Simulation summary

formula, space group, functional, result
tetragonal MgHgSn2P4, "I-4, No. 82", "AMSET without the carriers' screening of phonons (r²SCAN's bands fitted to HSE06's, with spin-orbit coupling)", "Fröhlich scattering fraction for electrons in the impurity-free crystal at 600 K 95 %; AMSET peak σS² along the most favourable axis divided by σS² along the least favourable axis at equal n-type doping and 600 K 1.3; AMSET-calculated best-axis power factor (PF) at 600 K, maximized over electron concentration 8.4 μW/(cm K²); n-type electrical conductivity from AMSET at a carrier density of 10¹⁹ cm⁻³ and T = 600 K 428 S/cm; AMSET carrier mobility at an n-type doping level of 10¹⁹ cm⁻³ and T = 600 K 267 cm2/V·s"
(102)-oriented tetragonal BeInGaSnAs4 surface, "I-4, No. 82", r²SCAN, surface energy 0.7 J/m^2